At the DFT (LDA) level, SnZnO2 (P4mm) (remark: doubtful) shows an electron band mass of 0.34 m_0.

At the MACE-MPA-0 (machine-learned potential) level, tetragonal Pb₂SSe (P4/mmm) (+2% [001] uniaxial strain) shows a strain energy E_s of 3.322 meV/atom and a σ (uniaxial, tension positive) of 1.770 GPa.